Computed values

A neutral Ni-on-La antisite (Ni_La) in tetragonal MgLa2Ni4Ge3 in P-4m2, #115 (supercell size: 30 atoms) was studied in HSEsol, where its density of states within about 0.4 eV of the Fermi energy equals 0.468 states/eV per atom.